Calculated properties

formula, space group, method, mass per unit volume [g/cc], energy above the convex hull of competing phases [meV per atom], cohesive energy per atom [eV atom⁻¹], measured
Ca3Ga3TaSi2O14, P321, r2SCAN, 4.63, 4, 6.03, "density = 4.63 g/cm³ (langasite type, single crystal, 298 K)"